First-principles data

Crystal  Symmetry  Theory  Result
PtSrN  P4₂/mmc  DFT (r2SCAN)  width of the hyperbolic energy window 1.23 eV; C* 20; color coordinate L* 66; color coordinate a* 11; b* 16; minimum ħω_p over polarizations 1.07 eV
Sc3HfC2  R-3m  DFT (r2SCAN)  width of the hyperbolic energy window 0.00 eV; C* 24; color coordinate L* 74; color coordinate a* -9; b* 22; minimum ħω_p over polarizations 2.44 eV
AgCa₂Si₃  Fmmm  DFT (r2SCAN)  width of the hyperbolic energy window 0.02 eV; C* 4; color coordinate L* 71; color coordinate a* -1; b* -4; minimum ħω_p over polarizations 1.61 eV
Nb3B4  Immm  DFT (r2SCAN)  width of the hyperbolic energy window 0.00 eV; color coordinate L* 76; minimum ħω_p over polarizations 5.47 eV; plasmonic FOM (−Re ε/Im ε) at 633 nm 0.00
ThAsSe  I4/mmm  r2SCAN+rVV10  width of the hyperbolic energy window 0.55 eV; C* 8; color coordinate L* 64; color coordinate a* 7; b* 3; minimum ħω_p over polarizations 1.20 eV
Ta₂TiSrS₆  P3̄1m  DFT (r2SCAN)  width of the hyperbolic energy window 0.75 eV; C* 23; color coordinate L* 63; color coordinate a* 1; b* 23; minimum ħω_p over polarizations 1.09 eV
Cu7Al  Fm-3m  DFT (r2SCAN)  width of the hyperbolic energy window 0.00 eV; C* 11; color coordinate L* 85; color coordinate a* 2; b* 11; minimum ħω_p over polarizations 7.91 eV
ThSb₂  P4/nmm  r2SCAN+rVV10  width of the hyperbolic energy window 0.00 eV; C* 5; color coordinate L* 73; color coordinate a* 0.00; b* -5; minimum ħω_p over polarizations 2.77 eV
HgLi₆  R3̄  DFT (r2SCAN)  width of the hyperbolic energy window 0.00 eV; C* 7; color coordinate L* 92; color coordinate a* -1; b* 7; minimum ħω_p over polarizations 5.45 eV
Au₂Ca  Imma  DFT (r2SCAN)  width of the hyperbolic energy window 0.00 eV; C* 7; color coordinate L* 79; color coordinate a* -7; b* 1; minimum ħω_p over polarizations 4.57 eV
PtPdLi₂  P6̄m2  DFT (r2SCAN)  width of the hyperbolic energy window 1.50 eV; C* 3; b* 3; minimum ħω_p over polarizations 3.15 eV; solar absorptivity of a planar surface 38 %; reflectivity R(λ = 633 nm) 58 %
CaHg2Pt3O6  P-3m1  r2SCAN+rVV10  width of the hyperbolic energy window 0.00 eV; C* 9; color coordinate L* 58; color coordinate a* 9; b* -1; solar absorptivity of a planar surface 68 %
ScBe4B  P6/mmm  DFT (r2SCAN)  width of the hyperbolic energy window 0.00 eV; C* 4; color coordinate L* 80; color coordinate a* -2; b* 3; minimum ħω_p over polarizations 2.96 eV
BiHgNa₂  Fm3̄m  r2SCAN+rVV10  width of the hyperbolic energy window 0.00 eV; C* 2; color coordinate L* 77; color coordinate a* 2; b* -2; minimum ħω_p over polarizations 5.09 eV
In₃Sb₂Te₃  R3̄m  r2SCAN+rVV10  width of the hyperbolic energy window 0.00 eV; C* 2; color coordinate L* 87; color coordinate a* 0.00; b* -2; minimum ħω_p over polarizations 5.05 eV
Al₁₆Ir₇Mg₆  Fm3̄m  DFT (r2SCAN)  width of the hyperbolic energy window 0.00 eV; C* 9; color coordinate L* 77; color coordinate a* -3; b* 9; minimum ħω_p over polarizations 2.95 eV
Y₃Ge₂S₃  I4/mmm  r2SCAN+rVV10  width of the hyperbolic energy window 0.76 eV; C* 11; color coordinate L* 62; color coordinate a* 11; b* 3; minimum ħω_p over polarizations 0.45 eV
YZn5  P6/mmm  DFT (r2SCAN)  width of the hyperbolic energy window 0.00 eV; C* 1; color coordinate L* 79; color coordinate a* -1; b* 0.00; minimum ħω_p over polarizations 5.11 eV
Ag₆O  P3̄m1  r2SCAN+rVV10  width of the hyperbolic energy window 0.00 eV; C* 20; color coordinate L* 89; color coordinate a* -4; b* 19; minimum ħω_p over polarizations 4.56 eV
InTi₂N MAX phase  -  r2SCAN+rVV10  width of the hyperbolic energy window 0.00 eV; C* 5; color coordinate L* 78; color coordinate a* -3; b* 4; minimum ħω_p over polarizations 3.39 eV
1T-TiTe₂  P3̄m1  r2SCAN+rVV10  width of the hyperbolic energy window 0.00 eV; C* 3; color coordinate L* 66; color coordinate a* -1; b* -3; minimum ħω_p over polarizations 1.92 eV
cubic Laves phase Au₂Na  -  DFT (r2SCAN)  width of the hyperbolic energy window 0.00 eV; C* 18; color coordinate L* 81; color coordinate a* 17; b* 8; minimum ħω_p over polarizations 5.81 eV
CaNi2P2  I4/mmm  DFT (r2SCAN)  width of the hyperbolic energy window 0.00 eV; C* 4; color coordinate L* 70; color coordinate a* 4; b* -2; minimum ħω_p over polarizations 4.36 eV
ThAu2Al2  I4/mmm  DFT (r2SCAN)  width of the hyperbolic energy window 0.00 eV; C* 6; color coordinate L* 78; color coordinate a* 0.00; b* 6; minimum ħω_p over polarizations 4.36 eV
Ni₂ScSi₂  I4/mmm  DFT (r2SCAN)  width of the hyperbolic energy window 0.00 eV; C* 5; color coordinate L* 70; color coordinate a* 5; b* 2; minimum ħω_p over polarizations 4.44 eV
Tl₂Pd₂Sr  I4/mmm  DFT (r2SCAN)  width of the hyperbolic energy window 0.00 eV; C* 25; color coordinate L* 84; color coordinate a* -5; b* 25; minimum ħω_p over polarizations 4.41 eV
Nb₃N₄  P6₃/m  DFT (r2SCAN)  width of the hyperbolic energy window 0.00 eV; C* 9; color coordinate L* 69; color coordinate a* -1; b* 9; minimum ħω_p over polarizations 1.65 eV
AlSrB₄  P6/mmm  DFT (r2SCAN)  width of the hyperbolic energy window 0.00 eV; C* 15; color coordinate L* 68; color coordinate a* -11; b* 10; minimum ħω_p over polarizations 4.07 eV
ScCoAg₄O₄  P2/m  DFT (r2SCAN)  width of the hyperbolic energy window 0.58 eV; C* 2; color coordinate L* 57; color coordinate a* 1; b* -2; minimum ħω_p over polarizations 0.75 eV
SrCd5Zn2  Immm  DFT (r2SCAN)  width of the hyperbolic energy window 0.00 eV; C* 2; color coordinate L* 86; color coordinate a* 1; b* 2; minimum ħω_p over polarizations 5.43 eV
gamma-AlTi  P4/mmm  DFT (r2SCAN)  width of the hyperbolic energy window 0.00 eV; C* 1; color coordinate L* 76; color coordinate a* 1; b* 0.00; minimum ħω_p over polarizations 3.67 eV
SrPd2Al2  P4/nmm  DFT (r2SCAN)  width of the hyperbolic energy window 0.00 eV; C* 11; color coordinate L* 88; color coordinate a* -5; b* 9; minimum ħω_p over polarizations 3.66 eV